BEEF-vdW on rescaled rev-vdW-DF2 geometries gives boron replacing one molybdenum atom 0.1 Å below the tetragonal MoSi2(110) surface terminated by molybdenum and silicon (B does not stay on-site when relaxed) (remark: the same calculation in rev-vdW-DF2 missed its lab check on pure metals; reference state: metastable, as the impurity lies lower away from the site) a segregation energy (from the like site 4.6 Å deep, negative if this site is favored) of -2.90 eV.
optB88-vdW//rev-vdW-DF2 predicts that CH2C(O)CHC(CH)O on the (0001) surface of ruthenium precovered with 3.9 oxygen atoms per nm² (lateral cell area: 1.02 nm²) (remark: the same calculation in rev-vdW-DF2 missed its lab check on clean surfaces) has a formation energy (against CH4(g), H2O(g) and H2(g)) of 5.50 eV and a change in adsorption energy from the clean surface (positive if weaker) of 0.77 eV.
r2SCAN + dilute-defect thermodynamics gives the point defect V_Al in orthorhombic AlZr (space group Cmcm, no. 63) (remark: this method missed its lab check on diffusion in compounds; uses lower magnetic states in which it wasn't relaxed) an effective (Arrhenius) formation energy at 300 °C (stoichiometric crystal) of 2.17 eV, an effective (Arrhenius) formation energy at 300 °C (0.2 at.% excess Al) of 2.85 eV and an effective (Arrhenius) formation energy at 300 °C (0.2 at.% excess Zr) of 1.48 eV.
transition-state theory on ωB97M-V//r2SCAN+rVV10 gives the reaction O-H* + Hf(MeCp)2Me(OMe) → O-Hf(MeCp)2Me* + MeOH (Hf(MeCp)2Me(OMe) = methoxo(methyl)bis(methylcyclopentadienyl)hafnium) at a full inhibitor layer of (dimethylamino)trimethylsilane (bound by SiMe3(NMe2) + H* → SiC3H9* + C2H7N; 2.8 per nm²) on a-SiO2 (4.1 OH/nm²) (1.45 nm² periodic slab, gas held at 10 Pa) (remark: not checked against measurements; a higher saddle may lie on the way; a spectator ligand has slipped on or left its metal; one patch of a glass that a learned potential made; the slab has a lower form; with estimated vibrations) a log10 of the net rate per site in s⁻¹, ignoring competing reactions (150 °C) of -30.2, a log10 of the net rate per site in s⁻¹, ignoring competing reactions (250 °C) of -25.4 and a log10 of the net rate per site in s⁻¹, ignoring competing reactions (350 °C) of -22.1.
PBEsol + dilute-defect thermodynamics gives Al on Pt's site paired with interstitial Pt in PtAl (space group P213) (lowest such form found) (remark: not checked against measurements) an effective (Arrhenius) formation energy at 300 °C (stoichiometric crystal) of 4.66 eV, an effective (Arrhenius) formation energy at 300 °C (0.2 at.% excess Al) of 3.51 eV and an effective (Arrhenius) formation energy at 300 °C (0.2 at.% excess Pt) of 5.43 eV.
PBE0-D3(BJ)//ωB97X-D3(BJ) predicts that the reactant complex of the gas-phase reaction MoH2Cp2 + Si(NH2)3 → MoHCp2 + SiH(NH2)3 (doublet; second reactant: a molecular model of a K centre, which is a threefold Si with an unpaired electron; surface modeled: silicon nitride) (remark: not checked against measurements) has an enthalpy at 298 K relative to the separated reactants of -106.9 kJ/mol.
DFT-HSE06 predicts that the N_O defect in a-In-Ga-Zn-O with a cation ratio of In:Ga:Zn = 10:1:1 (on O site, pre-defect bond distances 1.86 Å to Ga and 2.18/2.24/2.28 Å to In) (remark: a learned potential made the glass; not checked against measurements, and a related check on crystals missed; one site in one model) has a reaction energy of filling the O vacancy (negative if favourable) (from ½N2, charge 0 when empty and -1 when filled, Fermi level at the conduction band minimum) of 0.04 eV and a reaction energy of filling the O vacancy (negative if favourable) (from ½N2, charge +2 when empty and -1 when filled, Fermi level at the conduction band minimum) of 0.43 eV.
scalar-relativistic LDA predicts that an isolated pair of neutral Zn and Bi atoms (lowest electronic state found, relative to the separate atoms) (remark: not checked against measurements; lacks spin-orbit coupling, which matters here) has an interaction energy (1.1 Å apart) of 129.1 eV, an interaction energy (1.2 Å apart) of 81.46 eV, an interaction energy (1.3 Å apart) of 51.75 eV, an interaction energy (1.4 Å apart) of 33.03 eV, an interaction energy (1.5 Å apart) of 21.04 eV and an interaction energy (1.6 Å apart) of 13.28 eV.